Simulation summary

Q: What does r2SCAN+rVV10 give for a freestanding sheet of BiSbSe2I2 in No. 26 (2-layer stack)?
A: The electron affinity is 4.6 eV.

Task: estimate the GGA-PBE result for the (010) HfTiO4 surface in No. 7 (d_slab = 4.7 Å).
Answer: electron affinity 4.0 eV

Q: What does LDA give for a freestanding sheet of InGaTe2 (remark: doubtful)?
A: The electron affinity is 4.2 eV.

Q: What does HSE06@PBE give for the (100) surface of θ-Al2O3 in C2/m (5.7 Å film)?
A: The electron affinity is 2.3 eV.
As measured, Al2O3 (phase not stated) has an electron affinity of 1.92 eV.

Task: estimate the r2SCAN+D3(BJ) result for the (010) Bi2Sb2Se3Te3 surface in No. 8 (d_slab = 8.4 Å).
Answer: electron affinity 4.1 eV

Task: estimate the PBEsol+D3(BJ) result for a sheet of 2H-SnS2 in P-3m1 (4 layers).
Answer: electron affinity 5.2 eV
In the lab, SnS2 (P-3m1) shows an electron affinity of 4.16 eV (single crystal, 300 K, slight surface contamination, possible band bending, XPS and IPES).

Q: What does PBE+D3(BJ) give for a freestanding sheet of W2MoS3Se3 in No. 8 (number of layers: 1) (remark: doubtful)?
A: The electron affinity is 3.6 eV.

Task: estimate the PBE+D4 result for a freestanding sheet of In2TeSe (remark: doubtful).
Answer: electron affinity 4.3 eV

Q: What does rSCAN give for the (11-20) surface of α-LiAlO2 in R-3m (9.8 Å film)?
A: The electron affinity is 2.0 eV.

Q: What does GGA-PBEsol give for the (110) B1 PbS surface (d_slab = 8.3 Å)?
A: The electron affinity is 3.4 eV.
As measured, PbS (Fm-3m) has an electron affinity of 4.6 eV (300 K).

Task: estimate the GGA-PBE result for the (010) surface of Sc3InN4 in C2/m (6.4 Å film).
Answer: electron affinity 3.1 eV

Task: estimate the LAK result for a freestanding sheet of HfSeS in No. 156 (3-layer stack) (remark: doubtful).
Answer: electron affinity 4.9 eV

Q: What does LDA give for the (010) BiAuO3 surface in No. 40 (d_slab = 13.2 Å)?
A: The electron affinity is 5.0 eV.

Q: What does LDA give for a freestanding sheet of MoS2?
A: The electron affinity is 4.5 eV.

Task: estimate the GGA-PBE result for the (11-20) ferroelectric LiTaO3 surface (d_slab = 5.1 Å).
Answer: electron affinity 2.4 eV

Q: What does r²SCAN give for the (11-20) MgZnO2 surface in No. 156 (d_slab = 4.9 Å)?
A: The electron affinity is 3.2 eV.

Q: What does MS2 give for the (10-10) MgTe surface in No. 181 (d_slab = 6.5 Å)?
A: The electron affinity is 3.2 eV.

Q: What does rSCAN give for the (001) surface of NaH in Fm-3m (16.8 Å film)?
A: The electron affinity is 0.8 eV.

Task: estimate the GGA-PBEsol result for the (001) anticotunnite Cs2Se surface (d_slab = 16.0 Å).
Answer: electron affinity 1.2 eV

Task: estimate the GGA-PBEsol result for the (10-10) MgS surface in No. 186 (d_slab = 3.5 Å).
Answer: electron affinity 3.6 eV

Task: estimate the HSE06@PBE result for the (11-20) CsLuS2 surface in No. 194 (d_slab = 5.9 Å).
Answer: electron affinity 1.6 eV

Q: What does RPBE give for the (100) SrCdSbF surface in No. 129 (d_slab = 8.9 Å)?
A: The electron affinity is 2.0 eV.

Task: estimate the HSEsol result for the (11-20) Cd2HgSeTe2 surface in No. 156 (d_slab = 4.5 Å).
Answer: electron affinity 3.4 eV

Task: estimate the GGA-PBE result for the (11-20) ScAlO3 surface in No. 161 (d_slab = 10.2 Å).
Answer: electron affinity 2.8 eV

Task: estimate the PBE+D3(BJ) result for a freestanding sheet of beta-GaS in No. 194 (4-layer stack).
Answer: electron affinity 4.0 eV

Q: What does HSE03 give for the (10-10) wurtzite AlAs surface (d_slab = 3.5 Å)?
A: The electron affinity is 3.0 eV.
Experimentally, AlAs (F-43m) has an electron affinity of 3.5 eV (approximate value).

Q: What does r²SCAN give for the (110) surface of chalcopyrite CuGaTe2 in I-42d (8.5 Å film)?
A: The electron affinity is 3.8 eV.

Q: What does HSE06@PBE give for the (001) ZnS surface in No. 136 (d_slab = 3.8 Å)?
A: The electron affinity is 2.9 eV.
As measured, ZnS (phase not stated) has an electron affinity of 3.9 eV (300 K).

Q: What does PBE+D3(BJ) give for a freestanding sheet of WSSe in No. 164 (3-layer stack) (remark: doubtful)?
A: The electron affinity is 4.3 eV.

Q: What does PBE+D3(BJ) give for the (110) LiGaO2 surface in No. 123 (d_slab = 4.2 Å)?
A: The electron affinity is 4.7 eV.

Q: What does GGA-PBE give for a freestanding sheet of GeS?
A: The electron affinity is 3.4 eV.

Task: estimate the GGA-PBE result for the (0001) surface of SnO2 in P3221 (10.6 Å film).
Answer: electron affinity 5.7 eV
Experiment gives SnO2 (P42/mnm) an electron affinity of 4.8 eV.